Simulation summary

Task: estimate the LDA result for phosphorus-site carbon in GaAlPSb (R3m, no. 160) (1 in every 7 substituted) (remark: doubtful: it includes the strain energy of another functional's geometry).
Answer: substitutional energy 2.5 eV

Q: What does PBEsol give for the Co₂Si(100) surface (Pnma, no. 62) (d_slab = 4.8 Å)?
A: The magnetic moment is 0.6 μB/atom.

Q: What does PBEsol give for Al₄In₄Sb₇As (Fmm2, no. 42)?
A: The average volume per atom is 31 Å3/atom.

Task: estimate the PBE result for zinc-site lithium in BeZnO₂ (P3m1, no. 156) (1 in every 9 substituted).
Answer: substitutional energy -0.1 eV

Task: estimate the HSE06@PBE result for MgHg₂S₃ (P3m1, no. 156).
Answer: calculated minimum direct energy gap 1.151 eV

Task: estimate the rVV10 result for a thin (001)-oriented layer of PdGe (film thickness ~10 Å).
Answer: near-Fermi-level density of states (DOS, window half-width ≈ 0.2 eV) 0.526 states/eV per atom

Q: What does LDA give for the β-Ge₃N₄(0001) surface (P6₃/m, no. 176) (d_slab = 4.7 Å)?
A: The electron affinity is 6.1 eV.

Q: What does HSE06 give for a two-dimensional crystal of PtS₂?
A: The calculated largest energy gap near the Fermi level is 2.687 eV and the calculated E_LUMO − E_HOMO is 2.687 eV.

Q: What does PBEsol give for titanium-site magnesium in TiTaAl₆ (Cmmm, no. 65) (1 in every 4 substituted)?
A: The substitutional energy is 2.1 eV.

Q: What does PBEsol give for germanium-site gallium (site 2 of 2) in PtPdGeSi (Pm, no. 6) (dopant: Ga, 25%)?
A: The near-Fermi-level density of states (DOS, window half-width ≈ 0.4 eV) is 0.251 states/eV per atom.

Q: What does MACE-MPA-0 (machine-learned potential) give for the neutral indium vacancy in ordered In₀.₇₅Ga₀.₂₅As (P4̄3m, no. 215) (32-site supercell, all Δμ = 0 relative to the elemental phases)?
A: The formation enthalpy is 1.9 eV.

Task: estimate the MACE-MPA-0 (machine-learned potential) result for a neutral W vacancy in ZrW2 (Fd-3m) (24-atom cell, W-rich).
Answer: formation enthalpy 3.3 eV

Task: estimate the MACE-MPA-0 (machine-learned potential) result for MgCdZn₂S₄ (R3m, no. 160).
Answer: formation energy -0.9 eV per atom

Q: What does PET-OMAD-S (machine-learned potential) give for the neutral molybdenum vacancy in W₂Mo (P3̄m1, no. 164) (27-atom supercell, Mo-rich conditions)?
A: The formation enthalpy is 3.3 eV.

Q: What does PBE+D3(BJ) give for a neutral Se vacancy (site 6 of 6) in W3MoS2Se6 (P3m1) (36-atom cell)?
A: The average outward breathing displacement of the defect's nearest neighbours is -0.079 Å and the maximum change in position of a host atom is 0.089 Å.

Task: estimate the PET-OMat-S (machine-learned potential) result for the LaB₆(110) surface (Pm3̄m, no. 221) (d_slab = 11.7 Å).
Answer: surface energy per unit area 2.4 J m⁻²